monoclinic Ti₅Ga₃ in C2/c, No. 15, neutral missing Ga atom (V_Ga) (next to 2 Ga and 8 Ti), Ga-rich environment, 32 atoms per supercell by r²SCAN → formation enthalpy 2.57 eV
orthorhombic NbMoSn₂S₈ in Pmm2, No. 25, neutral Mo-on-Sn antisite defect (Mo_Sn) (site 1 of 2), 24-atom cell, chemical potentials of the pure elements by rVV10 → formation enthalpy -1.13 eV
hexagonal HfZrCTe in P6₃mc, No. 186, neutral Hf-on-Zr antisite defect (Hf_Zr), 32-atom cell, chemical potentials of the pure elements by PET-OMat-S (machine-learned potential) → formation enthalpy 0.17 eV
orthorhombic CoZnSnO₄ in Imma, No. 74, neutral missing Zn atom (V_Zn), 28-atom cell, chemical potentials of the pure elements by r²SCAN → formation enthalpy 3.91 eV
rhombohedral Al₄PAsSb₂ in R3m, No. 160, neutral Sb-on-Al antisite defect (Sb_Al) (next to 1 As and 3 P), 32-atom cell, chemical potentials of the pure elements by LDA (remark: doubtful: it includes the strain energy of another functional's geometry) → formation enthalpy 1.95 eV
monoclinic InGa₃Al₂Sb₆ in C2, No. 5, neutral Al-on-Ga antisite defect (Al_Ga) (site 2 of 3), 36-atom cell, chemical potentials of the pure elements by r²SCAN+D3(BJ) → formation enthalpy -0.06 eV
orthorhombic Au₃Zn₁₃ in Amm2, No. 38, neutral N interstitial (Nᵢ), Zn-rich environment, 32 atoms per supercell by r²SCAN+SOC (remark: doubtful: it includes the strain energy of another functional's geometry) → formation enthalpy 0.89 eV
trigonal ZrNbTe₄ in P3̄m1, No. 164, neutral Te-on-Nb antisite defect (Te_Nb), 24-atom cell, chemical potentials of the pure elements by HSE06+D3(BJ) (remark: doubtful: it includes the strain energy of another functional's geometry) → formation enthalpy 2.45 eV
tetragonal Ti₅Ru₄Cu in P4/m, No. 83, neutral missing Ti atom (V_Ti) (next to 8 Ru), 30-atom cell, chemical potentials of the pure elements by PET-MAD-S 1.6 (machine-learned potential) → formation enthalpy 3.18 eV
orthorhombic WMo₂VSe₈ in Pmm2, No. 25, neutral missing Se atom (Va_Se) (next to 1 Mo and 2 V), 24-atom cell, chemical potentials of the pure elements by MACE-MPA-0 (machine-learned potential) (remark: doubtful: it includes the strain energy of another functional's geometry) → formation enthalpy 2.08 eV
SrAu2AgZn2 in P-3m1, neutral Au-on-Ag antisite, 36-atom cell, from the pure elements by r²SCAN → formation enthalpy -0.22 eV
rhombohedral Hf₂RuAl₃ in R3̄m, No. 166, neutral Al-on-Hf antisite defect (Al_Hf), 24-atom cell, chemical potentials of the pure elements by r²SCAN → formation enthalpy 0.90 eV
tetragonal In₅NP₄ in I4̄, No. 82, neutral N-on-P antisite defect (N_P), 30-atom cell, chemical potentials of the pure elements by PET-OMat-S (machine-learned potential) → formation enthalpy 1.17 eV
Ga7AlP7As in Cm, neutral P-on-Ga antisite (site 3 of 7), 32-atom cell, from the pure elements by LDA (remark: doubtful: it includes the strain energy of another functional's geometry) → formation enthalpy 2.45 eV
orthorhombic zinc tin trioxide in Pnc2, No. 30, neutral missing O atom (V_O) (site 4 of 4), 40-atom cell, chemical potentials of the pure elements by LDA (remark: doubtful: it includes the strain energy of another functional's geometry) → formation enthalpy 3.61 eV
rhombohedral Sc₃Zr₅N₈ in R3̄m, No. 166, neutral missing Zr atom (V_Zr) (site 2 of 3), 32-atom cell, chemical potentials of the pure elements by PBEsol → formation enthalpy 4.49 eV
cubic ordered NaBr₀.₂₅I₀.₇₅ in Pm3̄m, No. 221, neutral Na-on-Br antisite defect (Na_Br), 32-atom cell, chemical potentials of the pure elements by r²SCAN+rVV10 (remark: doubtful: it includes the strain energy of another functional's geometry) → formation enthalpy 5.02 eV
YSc7N8 in Fm-3m, neutral Sc vacancy (site 2 of 2), 32-atom cell, from the pure elements by r²SCAN → formation enthalpy 10.67 eV
trigonal Y₃PdIn₅ in P31m, No. 157, neutral missing In atom (V_In) (12-fold site), 27-atom cell, chemical potentials of the pure elements by mBEEF (remark: doubtful: it includes the strain energy of another functional's geometry) → formation enthalpy 1.78 eV
monoclinic Hf₃MoFe₈ in Cm, No. 8, neutral missing Hf atom (V_Hf) (next to 12 Fe, 1 Hf and 3 Mo), 36-atom cell, chemical potentials of the pure elements by PBEsol → formation enthalpy 3.47 eV
Ga7AlTe4Se4 in P3m1, neutral Ga vacancy (site 3 of 7), 48-atom cell, from the pure elements by rVV10 → formation enthalpy 1.57 eV
monoclinic InGa₅Al₂P₈ in Pm, No. 6, neutral In-on-Ga antisite defect (In_Ga) (site 4 of 5), 32-atom cell, chemical potentials of the pure elements by PET-OMAD-S (machine-learned potential) → formation enthalpy 0.58 eV
monoclinic Mg₃S₂Se in Cc, No. 9, neutral missing S atom (V_S) (site 1 of 2), 72-atom cell, chemical potentials of the pure elements by PBEsol → formation enthalpy 4.17 eV
LaNiO3 in Imma, neutral O vacancy (5-fold site), 40-atom cell, from the pure elements by r²SCAN → formation enthalpy 2.49 eV